At the PET-MAD-S 1.6+D3(BJ) (machine-learned potential) level, SbInF6 (space group R-3) shows a volume of 15.3 Å3/atom.